Simulation summary

Q: What does TM give for trigonal Al4Cu5Pt (space group P3m1) (remark: doubtful)?
A: The DOS within ~0.2 eV of E_F is 0.306 states/eV per atom.

Task: estimate the r2SCAN meta-GGA result for monoclinic Al2Ga3N4Sb (space group Cm).
Answer: DOS within ~0.2 eV of E_F 0.168 states/eV per atom

Task: estimate the r2SCAN meta-GGA result for tetragonal RuTa2Ge2 (space group P4/mbm) (on the lattice of Hf2RuGe2).
Answer: DOS within ~0.2 eV of E_F 0.359 states/eV per atom, polycrystalline shear modulus in the Voigt-Reuss-Hill approximation 78.38 GPa, Hill Young's modulus E_H 199.8 GPa, c11 256.9 GPa, c12 83.43 GPa and c13 110.3 GPa

Q: What does GGA-PBEsol give for hexagonal InIr2Y (space group P6_3/mmc) (on the lattice of YNi2In)?
A: The DOS within ~0.2 eV of E_F is 1.103 states/eV per atom.

Q: What does SG4 give for BaPdZn3 (space group Pm-3m)?
A: The DOS within ~0.2 eV of E_F is 0.554 states/eV per atom, the polycrystalline shear modulus in the Voigt-Reuss-Hill approximation is 24.24 GPa, the Hill Young's modulus E_H is 64.31 GPa, the c11 is 156.4 GPa, the c12 is 14.33 GPa and the c44 is 9.42 GPa.

Q: What does r2SCAN meta-GGA give for tetragonal In2Fe3Ti (space group P4/mmm) (remark: doubtful)?
A: The DOS within ~0.2 eV of E_F is 0.504 states/eV per atom, the spin polarisation near the Fermi level is -50.80 % and the largest single-site spin moment (m_max) is 2.911 μ_B.

Q: What does BLYP give for tetragonal RhIr3La2Ge4 (space group P-4m2) (at 5 GPa) (remark: doubtful: the k-mesh, or the interpolation on it, may be too coarse)?
A: The DOS within ~0.2 eV of E_F is 0.557 states/eV per atom.

Task: estimate the GGA-PBEsol result for VMoN2 (space group P-6m2).
Answer: DOS within ~0.2 eV of E_F 0.457 states/eV per atom, average v_F 4.361 10⁵ m/s, polycrystalline shear modulus in the Voigt-Reuss-Hill approximation 243.3 GPa, Hill Young's modulus E_H 598.2 GPa, c11 685.4 GPa and c12 179.5 GPa

Q: What does DFT-LDA give for rhombohedral Cr2MnSiSe6 (space group R3) (+1% biaxial strain in the (0001) plane)?
A: The DOS within ~0.2 eV of E_F is 0.319 states/eV per atom, the spin polarisation near the Fermi level is 29.74 % and the largest single-site spin moment (m_max) is 4.216 μ_B.

Task: estimate the rSCAN result for tetragonal Al3Mo2 (space group I4/mmm) (-2.4% biaxial strain in the (001) plane).
Answer: DOS within ~0.2 eV of E_F 0.545 states/eV per atom

Task: estimate the r2SCAN meta-GGA result for hexagonal AlB2 (space group P6/mmm) (+2.4% shear strain between [11-20] and [1-100]).
Answer: DOS within ~0.2 eV of E_F 0.116 states/eV per atom, total energy per atom referenced to zero strain 3.925 meV/atom and σ_shear 6.149 GPa

Q: What does BEEF-vdW give for hexagonal Cu2Co3Ho (space group P6/mmm)?
A: The DOS within ~0.2 eV of E_F is 1.403 states/eV per atom, the spin polarisation near the Fermi level is -77.03 % and the largest single-site spin moment (m_max) is 3.486 μ_B.

Task: estimate the LAK result for hexagonal CoTiSi (space group P-62m) (-4.5% biaxial strain in the (10-10) plane).
Answer: DOS within ~0.2 eV of E_F 0.687 states/eV per atom

Task: estimate the GGA-PBEsol result for tetragonal SnCo2Ni5 (space group I4/mmm).
Answer: DOS within ~0.2 eV of E_F 1.016 states/eV per atom, spin polarisation near the Fermi level -50.95 % and largest single-site spin moment (m_max) 1.717 μ_B

Task: estimate the DFT-LDA result for A15 V3Ge (space group Pm-3n) (+1.8% shear strain between [110] and [001]).
Answer: DOS within ~0.2 eV of E_F 1.579 states/eV per atom

Q: What does revTPSS give for Au5Ag4Sb (space group P3m1) (at 16 GPa)?
A: The DOS within ~0.2 eV of E_F is 0.258 states/eV per atom.

Q: What does HSE06 hybrid DFT give for hexagonal InPt2 (space group P6_3/mmc) (+2% biaxial strain in the (0001) plane, other dimensions held)?
A: The DOS within ~0.2 eV of E_F is 0.241 states/eV per atom, the total energy per atom referenced to zero strain is 19.15 meV/atom and the mean in-plane stress (negative in compression) is 8.577 GPa.

Task: estimate the DFT-LDA result for orthorhombic Al4AgNiCo2 (space group Pmm2) (on the lattice of Co2NiCuAl4).
Answer: DOS within ~0.2 eV of E_F 0.434 states/eV per atom

Q: What does DFT-LDA give for monoclinic In4BaSb2 (space group C2/m) (+1.5% shear strain between [001] and [010])?
A: The DOS within ~0.2 eV of E_F is 0.300 states/eV per atom.

Q: What does GGA-PBEsol give for monoclinic WNb6 (space group C2/m)?
A: The DOS within ~0.2 eV of E_F is 1.220 states/eV per atom.

Q: What does r2SCAN meta-GGA give for TaGe (space group P63/mmc)?
A: The DOS within ~0.2 eV of E_F is 0.832 states/eV per atom.

Q: What does r2SCAN meta-GGA give for monoclinic Pb2Cd2Sb3P (space group C2)?
A: The DOS within ~0.2 eV of E_F is 0.061 states/eV per atom.

Q: What does HSE06 hybrid DFT give for rhombohedral In3Te2 (space group R-3m)?
A: The DOS within ~0.2 eV of E_F is 0.316 states/eV per atom.

Q: What does r2SCAN meta-GGA give for tetragonal Al5TaTi4 (space group P4/mmm) (+1.6% biaxial strain in the (001) plane)?
A: The DOS within ~0.2 eV of E_F is 0.747 states/eV per atom, the total energy per atom referenced to zero strain is 5.279 meV/atom and the mean in-plane stress (negative in compression) is 3.443 GPa.